Calculated properties

## surface reaction cyclo[C(CH2CH3)CHCH(O)CHCH](ads) → EtCp(ads) + O(ads) on Ru(10-11)
RPBE//rev-vdW-DF2 results
remark: not checked against measurements
ΔE of reaction with adsorbates at infinite separation: -1.14 eV